Computed values

R-3c Ga2O3(01-12) on R-3m AgScO2(0001) was studied in r2SCAN+rVV10 with HSE06 band edges, where its band offset VBM(Ga2O3) − VBM(AgScO2) equals -3.33 eV and its band offset CBM(Ga2O3) − CBM(AgScO2) equals -2.22 eV.